Calculated properties

We ran r²SCAN+rVV10 on a-Ge$_{44}$S$_{23}$Se$_{11}$Te$_{22}$ (remark: a learned potential made the glass; its conductivities tend to be high) and found that its amorphous limit of thermal conductivity (Cahill–Pohl) at 300 K is 0.34 W/(m·K), its glass-limit thermal conductivity from Cahill's formula for T ≫ Θ$_{D}$ is 0.34 W/(m·K), its longitudinal sound velocity v$_{l}$ is 2.70 km/s and its transverse speed of sound is 1.48 km/s.